crystal & space group & theory & result \\
\hline
C5 Mo1 Ti4 & #166 & r2SCAN meta-GGA & DOS(E$_{F}$) 0.21 per eV per atom \\
Ba6AuIn & R-3 & r2SCAN meta-GGA & d$_{NN}$(Ba–Au) 3.29 angstrom; d$_{NN}$(Ba–In) 3.50 angstrom \\
C$_{18}$H$_{20}$N$_{2}$Se$_{2}$ & #2 & r²SCAN+rVV10 & B$_{0}$ 12 GPa \\
Li1 Pa1 Se4 Tl2 & #10 & r²SCAN+rVV10 & volume per atom 27.4 Å^3/atom \\
At2 Gd2 Ge1 & #166 & r²SCAN+rVV10 & E$_{hull}$ 0.0 meV/atom; mass density 7.75 g/cc; formation energy with SOC -1.158 eV atom⁻¹ \\
Ba3ScRu2O9 & P-3m1 & r2SCAN meta-GGA & Drude plasma frequency 1.77 eV; rms electron group velocity at E$_{F}$ 3.08 ×10⁵ m/s; interconnect figure of merit ρλ 48.8 ×10⁻¹⁶ Ω m²; ħω_p,min 0.12 eV; largest principal plasma frequency 2.17 eV; resistivity × MFP along the best axis 32.6 ×10⁻¹⁶ Ω m² \\
MgZr3N & C2/m & r2SCAN meta-GGA & ε$_{2}$ at 3 eV excluding the intraband (Drude) term 11; ε$_{2}$ at 5 eV excluding the intraband (Drude) term 6.2 \\
Co2 Mg1 Nb2 & #127 & r2SCAN meta-GGA & volume per atom 15.2 Å^3/atom \\
Al6 La1 Pd1 & #123 & r2SCAN meta-GGA & modulus of the palladium nuclear quadrupole coupling e²Qq/h 53.8 MHz; highest nuclear quadrupole resonance frequency of palladium 16.1 MHz \\
B2 Na3 O6 Y1 & #14 & r2SCAN meta-GGA & yttrium electric field gradient (V$_{zz}$) 2.06 ×10²¹ V/m²; EFG asymmetry (Y) 0.81 \\
Ba1 Ni4 Si12 & #204 & r2SCAN meta-GGA & formation energy -0.08 eV atom⁻¹ \\
Se4 V1 & #15 & r²SCAN+rVV10 & magnetic moment 0.00 Bohr magnetons per atom \\
Rb2W3O9(TeO3) & P31c & r2SCAN meta-GGA & theoretical smallest valence-to-conduction band separation at the same k-point 3.22 eV; theoretical E$_{g}$^SOC 3.01 eV \\
F6 Ru1 Tl2 & #12 & r2SCAN meta-GGA & Curie–Weiss temperature -2.8 K \\
Y2Hf2Ir3 & R-3m & r2SCAN meta-GGA & theoretical E$_{g}$^SOC 0.00 eV \\
Fe6RhPt5 & Immm & r2SCAN meta-GGA & DOS(E$_{F}$) 0.73 per eV per atom \\
Ge1 S3 Te2 Y6 & #12 & r2SCAN meta-GGA & ε$_{1}$ at 633 nm 1.0; imaginary part of the relative permittivity at 633 nm 6.7 \\
CsHg2MnI8 & P-1 & r²SCAN+U+rVV10 & avg. Bader vol. (Cs) 41.6 Å^3; avg. Bader vol. (Hg) 27.2 Å^3; avg. Bader vol. (Mn) 12.9 Å^3; avg. Bader vol. (I) 46.2 Å^3 \\
Br1 H1 Pa1 S1 & #160 & r²SCAN+rVV10 & d$_{NN}$(Pa–H) 2.25 angstrom; d$_{NN}$(Pa–S) 2.73 angstrom; d$_{NN}$(H–Br) 2.92 angstrom \\
Ge6 La2 Rh1 & #164 & r2SCAN meta-GGA & avg. Bader vol. (La) 21.2 Å^3; avg. Bader vol. (Rh) 19.1 Å^3; avg. Bader vol. (Ge) 19.9 Å^3 \\
C$_{12}$H$_{8}$AgF$_{6}$N$_{6}$P & #2 & r²SCAN+rVV10 & average Ag Bader charge 0.73 e; average C Bader charge 0.36 e; average P Bader charge 4.00 e; average N Bader charge -0.84 e; average H Bader charge 0.11 e; average F Bader charge -0.83 e \\
C$_{16}$H$_{15}$AgClN$_{3}$ & #2 & r²SCAN+rVV10 & formation energy 0.01 eV atom⁻¹ \\
SrPtO3 & Pnma & HSE06 hybrid DFT & theoretical band gap 1.73 eV \\
La2 P3 Rh4 Sn1 & #115 & r2SCAN meta-GGA & ε$_{2}$ at 0.5 eV excluding the intraband (Drude) term 38; ε$_{2}$ at 0.75 eV excluding the intraband (Drude) term 29; ε$_{2}$ at 1 eV excluding the intraband (Drude) term 29; ε$_{2}$ at 1.25 eV excluding the intraband (Drude) term 29; ε$_{2}$ at 1.5 eV excluding the intraband (Drude) term 18; ε$_{2}$ at 2 eV excluding the intraband (Drude) term 16 \\